Simulation summary

We ran transition-state theory on r2SCAN+rVV10 on the reaction BuPO3H2 → O2P(OH)Bu* + H* (by O-H scission; BuPO3H2 = butylphosphonic acid) on W(110) (clean surface) (cell footprint 1.13 nm², gas pressure set to 10 Pa) (remark: this method missed its lab check on sticking probabilities) and found that its log10 of the reverse rate constant in s⁻¹ at 250 °C is -5.0 and its base-10 logarithm of the reactive sticking coefficient, 250 °C is 0.0.
When the reaction Ti(NMe2)4 → C8H23N4Ti* + H* (by C-H scission; Ti(NMe2)4 = tetrakis(dimethylamido)titanium) at a full inhibitor layer of butanethiol (bound by BuSH → C4H9S* + ½ H2; 5.7 per nm²), less one molecule per cell, on bare Ru(0001) (1.57 nm² cell, gas at 10 Pa) is calculated with transition-state theory on optB88-vdW//r2SCAN+rVV10 (remark: not checked against measurements; a product has no bond to the surface, and might desorb; an unconfirmed saddle; with estimated vibrations), the log10 of the reverse rate constant in s⁻¹ at 250 °C is 1.3.
We ran transition-state theory on rev-vdW-DF2//r2SCAN+rVV10 on the reaction Ru(chd)(CO)3 → Ru(chd)(CO)2* + CO* (Ru(chd)(CO)3 = tricarbonyl(1,3-cyclohexadiene)ruthenium) at a full inhibitor layer of acetic acid (bound by AcOH → C2H3O2* + ½ H2; 5.6 per nm²), less one molecule per cell, on pristine (100) surface of TiN (cell footprint 1.78 nm², gas pressure set to 10 Pa) (remark: not checked against measurements; from a constrained structure, not a true saddle; its electronic state is in doubt; with estimated vibrations) and found that its log10 of the reverse rate constant in s⁻¹ at 250 °C is 6.9.
We ran transition-state theory on rev-vdW-DF2//r2SCAN+rVV10 on the reaction O-H* + SiMe2Cl2 → O-SiMe2Cl* + HCl (SiMe2Cl2 = dichlorodimethylsilane) on amorphous SiO2 with 4.1 OH per nm² (1.45 nm² cell, gas at 10 Pa) (remark: this method missed its lab check on sticking probabilities; one patch of a glass that a learned potential made; the reference surface relaxed to a lower form; the slab has a lower form) and found that its log10 of the reverse rate constant in s⁻¹ at 250 °C is 2.4 and its base-10 logarithm of the reactive sticking coefficient, 250 °C is -8.8.
We ran transition-state theory on optB88-vdW//r2SCAN+rVV10 on the reaction [C5H7O2]* + Hf(NMe2)4 → NMe2* + [C5H7O2]Hf(NMe2)3* (Hf(NMe2)4 = tetrakis(dimethylamido)hafnium) at a full inhibitor layer of acetylacetone (enol) (bound by Hacac + OH* → C5H7O2* + H2O; 3.3 per nm²) on a-HfO$_2$ (6.7 OH/nm²) (cell footprint 1.19 nm², gas pressure set to 10 Pa) (remark: not checked against measurements; a product has no bond to the surface, and might desorb; from a constrained structure, not a true saddle; one patch of a glass that a learned potential made; with estimated vibrations) and found that its log10 of the reverse rate constant in s⁻¹ at 250 °C is -3.7.